At the r2SCAN meta-GGA level, monoclinic BaSnPbO3 in Cc shows a density of 6.563 g/cm³, a mean distance to the nearest neighbour of 2.173 Å, a lattice constant a of 5.805 Å, a lattice constant b of 10.96 Å, a lattice constant c of 8.137 Å and a β of the conventional cell of 90.62 °.
According to r2SCAN meta-GGA, rhombohedral In3Al2Sb3As2 in R3m has a density of 5.037 g/cm³, a mean distance to the nearest neighbour of 2.639 Å, a lattice constant a of 4.395 Å, a lattice constant c of 54.02 Å and a mean distance from the Sb site to its 4 nearest neighbours of 2.745 Å.
According to r2SCAN meta-GGA, tetragonal Cu2CdO4 in I41/amd has a density of 5.880 g/cm³, a mean distance to the nearest neighbour of 1.878 Å, a lattice constant a of 5.452 Å, a lattice constant c of 11.53 Å and a mean distance from the Cd site to its 4 nearest neighbours of 2.180 Å.
At the r2SCAN meta-GGA level, orthorhombic WPdCu in Cmcm shows a density of 14.06 g/cm³, a mean distance to the nearest neighbour of 2.631 Å, a lattice constant a of 2.676 Å, a lattice constant b of 14.14 Å, a lattice constant c of 4.418 Å and a mean distance from the Cu site to its 12 nearest neighbours of 2.676 Å.
Measurements on LiI (P63/mmc) find a = 4.48 Å (hexagonal). Measurements on LiI (Fm-3m) find a density of 4.08 g/cm³ (298 K, Eu-activated). At the r2SCAN meta-GGA level, hexagonal LiI in P63/mmc shows a density of 3.455 g/cm³, a mean distance to the nearest neighbour of 2.795 Å, a lattice constant a of 4.841 Å, a lattice constant c of 6.340 Å and a mean distance from the I site to its 5 nearest neighbours of 2.945 Å.
According to r2SCAN meta-GGA, hexagonal RuGe in P6/mmm has a density of 8.714 g/cm³, a mean distance to the nearest neighbour of 2.543 Å, a lattice constant a of 5.392 Å, a lattice constant c of 3.944 Å and a mean distance from the Ru site to its 10 nearest neighbours of 2.623 Å.
At the r2SCAN+D3(BJ) level, trigonal P2Se3 in P-3m1 shows a density of 4.741 g/cm³, a mean distance to the nearest neighbour of 2.544 Å, a lattice constant a of 3.608 Å, a lattice constant c of 9.283 Å and a mean distance from the P site to its 6 nearest neighbours of 2.589 Å.
At the r2SCAN meta-GGA level, tetragonal Li2Be2PSb in P4mm shows a density of 3.294 g/cm³, a mean distance to the nearest neighbour of 2.451 Å, a lattice constant a of 3.827 Å, a lattice constant c of 6.356 Å and a mean distance from the Sb site to its 4 nearest neighbours of 2.486 Å.